interstitial H atom in the vicinity of the a-ZrO₂/a-Al₂O₃ interface, depth of 3.3 Å in amorphous ZrO₂ from interface 1, 1 O neighbor(s) in charge state +1, 2 Zr neighbor(s) in charge state -1 / TASK (remark: one site in one model; the same calculation in HSE06 missed its lab check) / spacing of the (q/q−1) and (q+1/q) charge transition levels, U_eff = ε(q/q−1) − ε(q+1/q), at q = 0: -4.06 eV